We ran LAK on r2SCAN geometries on CdTe (F-43m) with N on 6.25% of the Te sites (9.0×10²⁰ cm⁻³) (periodic array of neutral dopants, at the undoped r2SCAN+rVV10 lattice, no spin-orbit coupling) (remark: the same calculation in HSE06 missed its lab check) and found that its calculated Δ(EC − EV) on doping for the host-like band edges is -0.384 eV.